Within HSE06, Al on the Sn site in NiPd9Sn2 (P4/mmm, #123) (1 in every 4 substituted) (remark: doubtful: it includes the strain energy of another functional's geometry) is found to have a substitution energy of -2.16 eV.

Ca substituting for Na (site 1 of 3) in Na2ZrSe3 (C2/m) (1 in 12) was studied in PBEsol (remark: doubtful), where its substitution energy equals -1.26 eV.

The (100) face of Hg5SeTe4 (I-4, #82) (20.3 Å thick film) was studied in r2SCAN, where its ionization energy equals 5.24 eV.

Within r2SCAN, Au on the Ni site in Ni2Ti3Zr2 (C2/m, #12) (1 in every 8 substituted) is found to have a lattice constant a of 10.24 angstrom, a lattice parameter b of 4.014 angstrom, a cell length c of 6.669 angstrom, an average bond length at the dopant site (10 nearest neighbors) of 2.803 angstrom and a relative change in volume per atom of 1.584 %.